First-principles data

monoclinic HfO₂ (P2₁/c), Sc-Cu pair (Sc_Hf–Cuᵢ), charge +1, spin 1/2, about C1 symmetry, nucleus: O with 1 Cu at 1.91 Å, 2 Hf at 2.11 to 2.18 Å and 1 Sc at 2.21 Å, 1.91 Å from the atom with the most spin
functional: HSE
¹⁷O HFC principal value A_ii (lowest in magnitude): -26.0 MHz
¹⁷O HFC principal value A_ii (second largest in magnitude): -26.3 MHz
principal component of A(¹⁷O) with the largest absolute value: -73.0 MHz
core-polarisation term of the isotropic ¹⁷O HFCC: 12.3 MHz

Ge(100)-(2×1):Cl with one Cl per dimer Ge atom, recoil ejection of GeCl from the surface, kick 50° from the outward normal at a random open azimuth to the group GeCl as a whole, which has 3 Ge-Ge bonds to the surface and whose Ge lies 2.03 Å below the highest atom, 1.28 nm² cell at 0 K
functional: HSE06 on r2SCAN geometries
remark: the same calculation in r2SCAN missed its lab check on differences between elements' cohesive energies
frozen-fragment dissociation energy for loss of neutral GeCl: 4.87 eV

MFM capacitor at 0 V (ferroelectric: Pca21 Hf₀.₅Zr₀.₅O₂ (111), both electrodes: Rh (111)), 6 cation planes thick, ordered alloy, fcc Rh strained to fit the film, abrupt single-domain model, polarization counted from cubic fluorite, with 1/2 H added for each outermost cation at its top interface, at the bottom electrode
functional: LDA on r2SCAN+rVV10 geometries
remark: the same calculation in r2SCAN+rVV10 missed its lab check; includes any change in the interface's bonding
switching-induced shift of the electron injection barrier (P away from minus toward the electrode): -0.10 eV

Nb_6/O-TiN(111) (full O layer on the next N sites), lowest form found, unreacted with the surface
functional: GGA-PBEsol
remark: the same calculation in r2SCAN+rVV10 missed its lab check; a larger cell may hold a lower, longer shape; the program warned about an electronic state; an idealized termination
binding energy per atom relative to free atoms (positive = bound): 5.98 eV

β-phase ZrF₄(100), ligand transfer F* + SOCl2 → Cl* + SOFCl, which hands Cl to a top Zr atom (originally bonded to 6 F), 1.54 nm² cell
functional: r2SCAN+rVV10
zero-point correction to the activation barrier from the adsorbed state: -0.03 eV
ZPVE correction to the saddle-point energy relative to isolated reactants: 0.02 eV
zero-point energy change upon adsorption prior to reaction: 0.05 eV
ZPE(separated products) − ZPE(separated reactants): 0.01 eV

MgZnO₂ in space group Pmc2₁ doped to 2.6×10²¹ cm⁻³ with Al on the Mg sublattice (12.5% of sites), ordered alloy, periodic array of neutral dopants, at the undoped r2SCAN lattice, no spin-orbit coupling
functional: r²SCAN
remark: the same calculation in HSE06 missed its lab check
calculated E_g(charged) − E_g(neutral) for the undoped host with as many extra electrons in jellium: -0.062 eV
blue shift of the absorption edge of the undoped host at the same electron concentration in jellium: 1.539 eV
Drude effective mass of the pure host with as many conduction electrons on a homogeneous positive background: 0.599 m0
bare plasma frequency ω_p of the dopant-free host with equally many electrons in jellium: 2.47 eV

amorphous multicomponent oxide with In, Ga and Zn cations in a mole ratio of 10:1:1, H atom (neighbours In at 1.82 Å (which has 4 O), Zn at 2.16 Å (4 O); nearest O at 2.61 and 2.64 Å) at interstitial H (charge -1; as H on metal; nearest metals In at 1.8 Å, Zn at 2.2 Å, In at 2.8 Å, In at 3.2 Å and In at 3.2 Å)
functional: r²SCAN
remark: such values missed their lab check, which had only other elements; a learned potential made the glass; usually not the lowest form at this charge; includes a lasting rearrangement of the glass
²H QCC (C_Q): 0.048 MHz
asymmetry parameter of the nuclear quadrupole interaction: 0.15

ZrSiO4 (I41/amd), F on O's site next to La on Zr's site, in its lowest form at each charge
functional: r²SCAN
remark: not checked against measurements
lowest eigenvalue of the elastic dipole tensor in charge state 0 (positive for lattice expansion): 21.7 eV
intermediate eigenvalue of the elastic dipole tensor in charge state 0 (positive for lattice expansion): 23.7 eV
P_1 in the 0 charge state (elastic dipole principal values ordered P_1 ≥ P_2 ≥ P_3, positive for dilatation of the crystal): 27.0 eV

Cl_O defect in a-Ga-Zn-O (Ga/Zn = 2/1)
functional: HISS
remark: a learned potential made the glass; not checked against measurements
standard deviation over sites of the reaction energy for filling the O vacancy from ½Cl₂ (charge 0 when empty, +1 when filled, Fermi level at the CBM): 0.39 eV
standard deviation over sites of the reaction energy for filling the O vacancy from ½Cl₂ (charge +2 when empty, +1 when filled, Fermi level at the CBM): 0.22 eV

breaking of the Sn-O bond in a cluster model of SnO₂, Sn(OH)₂F-OSn(OH)₃, by aqueous H₂O₂ along a pathway that preserves the latter's O-O bond, 3 further explicit waters, etchant at 1 mol/L, an alternative to the lowest path found, a path on which the metal first binds the new group
functional: r2SCAN-D4/SMD//B3LYP-D4
remark: this method missed its lab check; the metal has fewer neighbors than in many solids, so may react far more easily than its film; the metal may hold too few waters; ωB97M-V's barriers on metals are below measured ones; forms with a further bridge, which can be much lower, were left out
ΔG‡(25 °C, largest rise from reactants or any earlier minimum): 55.3 kJ mol⁻¹

amorphous Nb2O5, reaction Nb-O + H2 → Nb-H + H-O of one molecule with one Nb-O bond, at one 1.86 Å bond picked as typical, with the attacked Nb bonded to 6 O, and the leaving O to 2 Nb at an angle of 145° to the bond, at the transition state
functional: r2SCAN+rVV10
remark: a learned potential made the glass; other bonds change too; reducing the cations instead may be far more favourable; the attacked bond doesn't fully break
magnitude of the imaginary frequency with all other glass atoms fixed: 873 cm^-1
internuclear distance r between the attacked niobium and the leaving oxygen: 2.30 Å
Nb(attacked)–H(attacking, from the molecule) distance: 1.97 Å
d(H_attacking–H_transferred): 0.99 Å
r(leaving O···transferred H): 1.22 Å

amorphous In-Ga-Zn oxide (In:Ga:Zn = 5:1:3), Zn atom (bonded to 4 O at 1.94 to 2.21 Å), defect-free, quenched sample 6
functional: LAK on r2SCAN geometries
remark: such values missed their lab check; a learned potential made the glass; the sign means little, as η is near 1
⁶⁷Zn C_Q: 26.9 MHz